compound & space group & system & functional & remark & total energy with respect to the Fm-3m structure [meV per atom] \\
\hline
Cu$_{2}$LuMg & #123 & - & r2SCAN-L & doubtful: it includes the strain energy of another functional's geometry & 39.13 \\
AlK$_{3}$F$_{6}$ & #225 & Immm starting geometry & r2SCAN meta-GGA & - & 0.02 \\
PdPtSi$_{2}$ & #160 & - & RPA@r2SCAN & doubtful: it includes the strain energy of another functional's geometry & -47.62 \\
Mg2Ge & P4/nmm & - & optB88-vdW & doubtful: it includes the strain energy of another functional's geometry & 100.9 \\